Relaxed structures from a DFT study of the aqueous cleavage of the Si-O bond of Si(CF3)(OH)2-OSiH3 (a cluster model of a low-k film or a silane's monolayer) by OH⁻; 3 further explicit waters

They can include metastable forms and fragments. Learned potentials proposed many of the starting structures.

The reactants' complex (1 C, 3 F, 12 H, 7 O and 2 Si atoms, charge -1, singlet), relaxed in B3LYP-D4 in a continuum of water:
25
pbc="F F F"
O -1.165 -0.103 1.12
Si -0.087 0.914 0.421
O 0.159 0.752 -1.125
C 1.572 0.588 1.382
F 1.99 -0.71 1.313
F 2.623 1.335 0.93
F 1.479 0.867 2.719
O -0.473 2.428 0.913
Si -1.087 3.398 2.09
O 0.985 -3.261 -0.687
O -1.595 -2.327 -0.326
O -1.637 -0.623 -2.523
O 1.86 -1.058 -2.031
H -1.335 -0.967 0.649
H -2.443 -0.093 -2.606
H -1.806 4.521 1.444
H -2.025 2.637 2.952
H 0.018 3.934 2.921
H 1.025 -4.013 -1.297
H -1.725 -1.824 -1.165
H -0.7 -2.733 -0.432
H 1.356 -2.494 -1.197
H -0.989 -0.042 -2.024
H 1.249 -0.342 -1.68
H 2.75 -0.787 -1.762

The products' complex (1 C, 3 F, 12 H, 7 O and 2 Si atoms, charge -1, singlet), relaxed in B3LYP-D4 in a continuum of water:
25
pbc="F F F"
O 0.841 -2.15 1.678
Si 0.243 -1.351 0.382
O 0.058 -2.492 -0.779
C -1.569 -0.86 0.893
F -1.608 -0.008 1.962
F -2.359 -1.917 1.245
F -2.247 -0.218 -0.107
O 0.235 1.091 -2.199
Si -0.906 2.278 -2.12
O 0.972 -0.012 -0.044
O 1.833 1.586 1.875
O 1.607 -0.468 3.657
O -0.339 -1.394 -3.235
H 1.119 -1.589 2.451
H -0.106 -2.16 -1.701
H -2.238 1.763 -2.53
H -0.529 3.371 -3.052
H -1.003 2.822 -0.741
H 0.551 0.663 -1.309
H 2.753 1.818 1.682
H 1.534 1.016 1.103
H 1.718 0.348 3.103
H 0.881 -0.263 4.266
H -1.272 -1.422 -3.494
H -0.17 -0.452 -2.988

An intermediate (1 C, 3 F, 12 H, 7 O and 2 Si atoms, charge -1, singlet), relaxed in B3LYP-D4 in a continuum of water:
25
pbc="F F F"
O 1.132 0.242 0.833
Si -0.48 -0.278 0.748
O -1.501 0.357 -0.446
C -0.948 1.349 1.844
F -2.281 1.417 2.189
F -0.694 2.553 1.238
F -0.287 1.429 3.05
O -0.042 -1.644 -0.267
Si -0.177 -3.266 -0.111
O 0.984 -0.649 -2.7
O -1.086 -1.32 1.922
O 0.032 2.025 -2.208
O 2.096 2.52 -0.385
H 1.745 -0.379 0.412
H -1.649 -0.259 -1.178
H 0.393 -3.879 -1.34
H 0.579 -3.789 1.057
H -1.591 -3.709 0.01
H 0.707 0.289 -2.633
H -1.476 -0.944 2.722
H 1.753 1.763 0.149
H 0.769 2.32 -1.626
H -0.594 1.6 -1.587
H 1.97 3.3 0.176
H 0.648 -1.05 -1.869

An intermediate (1 C, 3 F, 12 H, 7 O and 2 Si atoms, charge -1, singlet), relaxed in B3LYP-D4 in a continuum of water:
25
pbc="F F F"
O 0.017 -0.482 -2.284
Si -0.699 -0.111 -0.826
O -0.708 1.404 -0.213
C -2.437 0.149 -1.734
F -3.46 0.493 -0.885
F -2.438 1.134 -2.692
F -2.897 -0.968 -2.388
O -1.292 -1.34 0.114
Si -0.95 -2.849 0.659
O 2.838 1.429 -0.471
O 1.182 2.371 1.247
O 1.077 -0.497 0.003
O 1.103 0.17 2.562
H 0.935 -0.787 -2.272
H 1.06 -0.386 1.002
H -0.23 -3.631 -0.378
H -0.116 -2.791 1.885
H -2.231 -3.522 0.979
H 2.257 1.953 0.187
H 1.086 3.279 1.564
H 0.038 1.799 0.37
H 2.713 1.858 -1.331
H 1.799 0.139 -0.288
H 1.112 1.123 2.194
H 0.242 0.062 2.993
